We ran PBEsol on monoclinic Zn2CdCuO4 (space group Pm) and found that its crystal density is 5.798 g cm⁻³, its ⟨d_NN⟩ is 1.965 Å, its unit cell dimension a is 5.627 Å, its lattice parameter b is 3.287 Å, its c is 5.752 Å and its cell angle beta (conventional cell) is 93.74 degrees.

We ran PBE on orthorhombic TaNbSi4 (space group F222) and found that its density of electronic states g(E) within roughly 0.2 eV on either side of the Fermi level is 0.289 states/eV per atom.

When monoclinic Nb2AlScO8 (space group Cm) (in the LuAlNb2O8 lattice) is calculated with HSE06, the theoretical VBM–CBM gap is 4.9 eV.

We ran MACE-MPA-0 (machine-learned potential) on InGaN2 (space group Cm) (-2.25% biaxial strain in the (010) plane) and found that its energy relative to the unstrained structure is 11.20 meV/atom and its ⟨σ_∥⟩ (tension positive) is -5.794 GPa.

When orthorhombic LiHS (space group Pmc2_1) is calculated with PBE+D3(BJ), the average electron effective mass is 0.52 m0.

When trigonal AlAgTi (space group P3m1) is calculated with MACE-MPA-0 (machine-learned potential), the lowest q = 0 optical phonon frequency ν_opt (minus sign if imaginary) is 74.06 cm⁻¹.

When orthorhombic SnInAg5Sb (space group Pmm2) (biaxially strained by +3% in the (001) plane, cell otherwise fixed) is calculated with LDA, the density of electronic states g(E) within roughly 0.2 eV on either side of the Fermi level is 0.312 states/eV per atom, the energy relative to the unstrained structure is 21.12 meV/atom and the ⟨σ_∥⟩ (tension positive) is 5.457 GPa.

We ran GW (G₀W₀@PBE) on orthorhombic Si2N2O (space group Cmc2_1) (-1% uniaxial strain parallel to [001]) and found that its theoretical E_g^dir is 7.160 eV.

When LiLaTa2O7 (space group I-4m2) is calculated with r2SCAN, the formation energy from the elements is -3.2 eV atom⁻¹.

When cubic perovskite KNiF3 (space group Pm-3m) (-0.75% biaxial strain in the (001) plane) is calculated with PBEsol+U (remark: not the ground state), the max. atomic spin moment m_s is 1.797 Bohr magnetons, the energy relative to the unstrained structure is 0.816 meV/atom and the ⟨σ_∥⟩ (tension positive) is -1.384 GPa. Experiment gives unstrained KNiF3 (perovskite, Pm-3m) an ordered moment of 1.9 μB (for Ni, neutron diffraction).

We ran PW91 on KCu2NbSe4 (space group Ama2) (at 2 GPa) (remark: doubtful) and found that its orientationally averaged effective hole mass (harmonic average) is 0.973 m0.

When monoclinic AlGa5N6 (space group Cm) (-3.6% uniaxial strain parallel to [010]) is calculated with GFN1-xTB (tight binding), the volume per atom is 13 A^3/atom.

We ran HSE06@PBE on rhombohedral Ru4GeSi3 (space group R3) ((0001) plane strained biaxially by -1%) (remark: doubtful: the step to a band edge, which was taken from another method's bands, may not hold here) and found that its theoretical E_g^dir is 0.299 eV.

We ran r2SCAN on hexagonal Co6ZrGe3Si3 (space group P-6m2) ((0001) plane strained biaxially by +1.6%) and found that its volume per atom is 13 A^3/atom.

We ran EAM (force field) on Fe4Co3 (space group R-3m) and found that its bulk modulus K is 136 GPa.

We ran PBE on trigonal Al3P2As (space group P3m1) ((0001) plane strained biaxially by +2.4%) (remark: without LO-TO splitting) and found that its highest-frequency Γ mode without LO–TO splitting is 418 cm⁻¹.

When alpha-MoB2 (space group P6/mmm) (+0.75% [0001]/[11-20] shear strain) is calculated with r2SCAN, the density of electronic states g(E) within roughly 0.2 eV on either side of the Fermi level is 0.478 states/eV per atom, the Fermi-surface average of v_F is 6.656 10⁵ m/s, the energy relative to the unstrained structure is 0.232 meV/atom and the shear component of the stress tensor is 1.154 GPa.

We ran PET-OMAD-S (machine-learned potential) on A15 GaMo3 (biaxially strained by +2.4% in the (110) plane, cell otherwise fixed) and found that its energy relative to the unstrained structure is 26.73 meV/atom and its ⟨σ_∥⟩ (tension positive) is 11.48 GPa.

When Cd5HgS3Te3 (space group P3m1) is calculated with PBE, the formation energy from the elements is -0.4 eV atom⁻¹.

We ran PBEsol on monoclinic Al6NbTi (space group C2/m) ((100) plane strained biaxially by -3.6%) and found that its theoretical VBM–CBM gap is 0.0 eV.

We ran MACE-MPA-0 (machine-learned potential) on monoclinic Ga3InN2As2 (space group Pm) (+1% uniaxial strain parallel to [010]) and found that its energy relative to the unstrained structure is 0.450 meV/atom and its stress along the uniaxial loading direction (positive for tension) is 0.800 GPa.

We ran PBEsol on orthorhombic NiFeB (space group Ima2) (+1.2% uniaxial strain parallel to [010]) and found that its longest Fe bond length in the first coordination shell is 2.692 Å and its average lateral strain is -0.361 %.

We ran SevenNet-l3i5 (machine-learned potential) on B2 AgMg (space group Pm-3m) and found that its bulk modulus K is 63 GPa. In the lab, AgMg (Pm-3m) shows a bulk modulus of 68.6 GPa (beta', single crystal, 77 K, from single-crystal elastic constants).

We ran PBEsol on monoclinic Nb3Ti2HfN6 (space group C2/m) (+1% uniaxial strain parallel to [001]) and found that its unit cell dimension a is 13.40 Å, its lattice parameter b is 3.049 Å, its c is 6.240 Å, its crystal density is 8.535 g cm⁻³, its ⟨d_NN⟩ is 2.131 Å and its shortest Nb–neighbor distance in the first coordination shell is 2.144 Å.

When a freestanding sheet of MoWSe3Te (-0.75% in-plane uniaxial strain perpendicular to the shortest lattice vector) is calculated with PBE (remark: doubtful), the electron affinity χ is 4.0 eV.

We ran vdW-DF-cx on Mg2PBr (space group R3m) (on the lattice of Mg2PI) and found that its bulk modulus K is 11 GPa.

When Al2PN (space group P-4m2) is calculated with PBE, the formation energy from the elements is -0.7 eV atom⁻¹.

We ran PBEsol on Hf2Sn2S7Se (space group Cm) (+1% biaxial strain in the (001) plane) (remark: doubtful: the gap is so narrow that the bands may be inverted) and found that its orientationally averaged effective hole mass (harmonic average) is 0.488 m0.

When YbGePCl (space group R3m) is calculated with rev-vdW-DF2 (remark: 4f levels left out), the orientationally averaged effective hole mass (harmonic average) is 0.768 m0.

We ran rev-vdW-DF2 on orthorhombic Mo2W (space group Fmmm) ((100) plane strained biaxially by -1%) and found that its volume per atom is 16 A^3/atom.

When Mo2S3Te (space group P3m1) (+4.5% uniaxial strain along [0001], other dimensions held) is calculated with PBE+D3(BJ), the ⟨d_NN⟩ is 2.462 Å, the shortest Mo–neighbor distance in the first coordination shell is 2.399 Å and the longest Mo bond length in the first coordination shell is 2.709 Å.

We ran SevenNet-l3i5 (machine-learned potential) on Sc2GeSiO7 (space group Cm) and found that its lowest q = 0 optical phonon frequency ν_opt (minus sign if imaginary) is 89.42 cm⁻¹.